First-principles data

crystal  case  functional  result
Si₀.₅Ge₀.₅(100) (2×1), H-capped on every dimer atom, with 3.3 nm⁻² of extra O added  recoil ejection of SiH from the surface, kick along the outward normal to the group SiH as a whole, which has 1 Si-Ge and 2 Si-O bonds to the surface and whose Si lies 1.36 Å below the highest atom, 1.22 nm² cell at 0 K, one trajectory after a recoil of 15.58 eV  r2SCAN molecular dynamics  attractive force drawing SiH back to the surface after 5.35 fs 6.78 eV/Å; attractive force drawing SiH back to the surface after 11.46 fs 7.53 eV/Å; attractive force drawing SiH back to the surface after 17.97 fs 5.52 eV/Å; attractive force drawing SiH back to the surface after 26.84 fs 3.63 eV/Å; attractive force drawing SiH back to the surface after 37.93 fs 2.01 eV/Å; attractive force drawing SiH back to the surface after 49.78 fs 1.66 eV/Å
initially bare Si(111), with adatoms and rest atoms (2×2), then modified (added H: 1.3 per nm²)  recoil ejection of SiH from the surface, kick along the outward normal to the group SiH as a whole, which has 3 Si-Si bonds to the surface and whose Si lies 1.49 Å below the highest atom, 1.54 nm² cell at 0 K, one trajectory after a recoil of 9.114 eV  r2SCAN molecular dynamics  attractive force drawing SiH back to the surface after 96.69 fs 0.29 eV/Å